1. UPS in P4/nmm, species: ice, start: crystal: GGA-PBE −ΔE_rxn with H2O(s) 0.41 eV per molecule, first-step mass uptake from ice 6.0 %
2. UPtGe in P63/mmc: r²SCAN (remark: the crystal is unstable) −ΔE_rxn with H2O(s) 2.08 eV per molecule